First-principles data

With DFT-r2SCAN, we obtain for Pd3Pt2Cu (space group P4/mmm) a sizes of spin moments (with spin-orbit coupling, Pt) of 0.15 μB and a net spin moment (with spin-orbit coupling) of 0.64 μB per formula unit.
Calculations on Cr₄RuIr₃ (space group I4/mmm) with DFT-r2SCAN yield a sizes of spin moments (with spin-orbit coupling, Cr) of 2.61 μB.
Calculations on Ca₅UN₄ (space group C2/m) with DFT-r2SCAN yield a sizes of spin moments (with spin-orbit coupling, U) of 0.83 μB.
Calculations on Sr2MgPaS5 (space group Cmc21) with DFT-r2SCAN yield a sizes of spin moments (with spin-orbit coupling, Pa) of 0.84 μB.
Calculations on EuZnSb₂ (space group P4/nmm) with r2SCAN+rVV10 yield a sizes of spin moments (with spin-orbit coupling, Eu) of 6.80 μB.
Calculations on MnGa₂I₆Cl₂ (space group C2/m) with r2SCAN+U+rVV10 yield a sizes of spin moments (with spin-orbit coupling, Mn) of 4.51 μB.
Calculations on CuMnSbS₄ (space group Imma) with DFT-r2SCAN yield a sizes of spin moments (with spin-orbit coupling, Mn) of 3.95 μB and a net spin moment (with spin-orbit coupling) of 3.88 μB per formula unit.
Calculations on Li₂MgPuSe₄ (space group P2/m) with DFT-r2SCAN yield a sizes of spin moments (with spin-orbit coupling, Pu) of 3.94 μB.
With DFT-r2SCAN, we obtain for Ti₂FeNiIr₂In₂ (space group P4̄m2) a sizes of spin moments (with spin-orbit coupling, Fe) of 2.46 μB.
With r2SCAN+U, we obtain for YScNpO₆ (space group P3̄1c) a sizes of spin moments (with spin-orbit coupling, Np) of 0.96 μB and a net spin moment (with spin-orbit coupling) of 0.94 μB per formula unit.
With DFT-r2SCAN, we obtain for Rh₂Pt₈Zn (space group C2/m) a sizes of spin moments (with spin-orbit coupling, Rh) of 0.26 μB, a sizes of spin moments (with spin-orbit coupling, Pt) of 0.06 μB and a net spin moment (with spin-orbit coupling) of 0.99 μB per formula unit.
With r2SCAN+U+rVV10, we obtain for Rb₃PbMn₂Br₉ (space group P3̄m1) a sizes of spin moments (with spin-orbit coupling, Mn) of 4.50 μB.
Calculations on CaFeSbO5 (space group C2/c) with r2SCAN+U yield a sizes of spin moments (with spin-orbit coupling, Fe) of 3.77 μB.
Calculations on FeAm₃O₆ (space group Cmc2₁) with r2SCAN+U yield a sizes of spin moments (with spin-orbit coupling, Fe) of 3.64 μB, a sizes of spin moments (with spin-orbit coupling, Am) of 5.14 μB and a net spin moment (with spin-orbit coupling) of 12.54 μB per formula unit.
Calculations on Na₂MnSnCl₆ (space group R3) with r2SCAN+U+rVV10 yield a sizes of spin moments (with spin-orbit coupling, Mn) of 4.48 μB.
Calculations on AgPuBr4 (space group C2/m) with r2SCAN+rVV10 yield a sizes of spin moments (with spin-orbit coupling, Pu) of 4.61 μB.
Calculations on MnSn2(BO3)2 (space group C2/m) with r2SCAN+U+rVV10 yield a sizes of spin moments (with spin-orbit coupling, Mn) of 4.25 μB.
With r2SCAN+U, we obtain for UTiF₇ (space group P2₁) a sizes of spin moments (with spin-orbit coupling, U) of 1.58 μB, a sizes of spin moments (with spin-orbit coupling, Ti) of 0.70 μB and a net spin moment (with spin-orbit coupling) of 2.88 μB per formula unit.
Calculations on SrNpO2(SeO3)2 (space group P-1) with r2SCAN+U yield a sizes of spin moments (with spin-orbit coupling, Np) of 0.72 μB.
Calculations on LaHfGe (space group I4/mmm) with DFT-r2SCAN yield a sizes of spin moments (with spin-orbit coupling, La) of 0.32 μB, a sizes of spin moments (with spin-orbit coupling, Hf) of 0.51 μB and a net spin moment (with spin-orbit coupling) of 1.73 μB per formula unit.
Calculations on Ba₃Yb₂O₅Te (space group P4/mmm) with DFT-r2SCAN yield a sizes of spin moments (with spin-orbit coupling, Yb) of 0.84 μB.
Calculations on RbCuIrCl6 (space group C2) with r2SCAN+rVV10 yield a sizes of spin moments (with spin-orbit coupling, Cu) of 0.53 μB and a net spin moment (with spin-orbit coupling) of 0.97 μB per formula unit.
Calculations on CoHfBr₆ (space group P3̄1c) with r2SCAN+U+rVV10 yield a sizes of spin moments (with spin-orbit coupling, Co) of 2.67 μB.
Calculations on Bi₂NiRuO₈ (space group Cmmm) with r2SCAN+U yield a sizes of spin moments (with spin-orbit coupling, Ni) of 1.65 μB and a sizes of spin moments (with spin-orbit coupling, Ru) of 1.19 μB.